| Formula | Case | Functional | Remark | Result |
|---|---|---|---|---|
| the Ni-rich antiphase boundary on (1 0 0) with displacement vector 1/2[1 -1 1] in CsCl-type NiAl | - | DFT (PBEsol) | not checked against measurements | antiphase boundary energy (at the chemical potential of elemental Al) 2.543 J/m² |
| non-crystalline InGaZnO4 formed by cooling at 3 kelvin per picosecond | Ga atom (neighbours O at 1.82, 1.83, 1.88 and 1.88 Å; nearest metal Ga at 3.00 Å), quenched structure 4, no defects | LAK ΔSCF on r2SCAN geometries | not checked against measurements; a learned potential made the glass | core-level Ga 2p binding-energy shift (relative to its element's mean in the defect-free film) 0.06 eV |
| corundum (aluminum(III) oxide) | (O_i + O_i) complex, charge +1, spin 1/2, about C1 symmetry, nucleus: Al with 6 O at 1.77 to 1.98 Å, 1.77 Å from the atom with the most spin | PBEsol on HSE06 geometries | the isotropic part lacks core polarization | isotropic ²⁷Al hyperfine coupling a -16.7 MHz; axial ²⁷Al hyperfine coupling b (A∥ = a + 2b) 1.07 MHz |
| peroxide O-O dimer (self-trapped holes, defect charge +2) in amorphous In-Ga-O (2:1 In:Ga) | within a few Å of a VBM O site (initial bond lengths: O–Ga 1.94 Å, O–In 2.14 and 2.14 Å), E_F = E_CBM, vs. defect-free film | hybrid DFT (HSE06) | a learned potential made the glass; not checked against measurements, and a related check on crystals missed; one site in one model | formation energy (charge +2) 2.47 eV |